Simulation summary

| formula | symmetry | case | theory | E_vac − E_VBM (semilocal DFT) [eV] | semi-local DFT electron affinity (EA) [eV] |
|---|---|---|---|---|---|
| PdS6Cl2 | P2_1/c, no. 14 | (100) surface plane | r2SCAN+rVV10 | 6.76 | 4.79 |
| MgGa2Se4 | I-4 | (100) surface | r2SCAN+rVV10 | 6.92 | 4.32 |